Simulation summary

Q: What does RPBE//rev-vdW-DF2 give for TaF3 adspecies on the Si termination of TaSi2(10-12) (remark: the same calculation in rev-vdW-DF2 missed its lab check on binding energies; some starts fell apart, so it may be short-lived)?
A: The harmonic ΔG_ads at 200 °C, 10 Pa is -0.87 eV, the harmonic ΔG_ads at 300 °C, 10 Pa is -0.60 eV and the harmonic ΔG_ads at 400 °C, 10 Pa is -0.33 eV.

Task: estimate the harmonic transition-state theory on optB88-vdW//rev-vdW-DF2 result for the reaction Al(CH2CHCH2)I2* → Al(CH2CHCH2)I* + I* on Al/Rh-terminated RhAl(110) (remark: the same calculation in rev-vdW-DF2 missed its lab check on barriers).
Answer: log10(kf/s⁻¹) at 200 °C 12.3, log10(kf/s⁻¹) at 300 °C 12.3, log10(kf/s⁻¹) at 400 °C 12.3, base-10 logarithm of the per-site reverse rate constant in s⁻¹ at 300 °C and unit coverages 12.6 and log10 of the reactive sticking coefficient at 300 °C 0.0